Calculated properties

Compound	Case	Method	Remark	Density of states within about 0.2 eV of the Fermi level [states/eV per atom]	Spin polarisation near the Fermi level [%]
manganese ditelluride (MnTe₂)	(001)-cut slab, ca. 8 Å thick, outermost manganese exchanged for titanium	r²SCAN	doubtful	0.157	59.08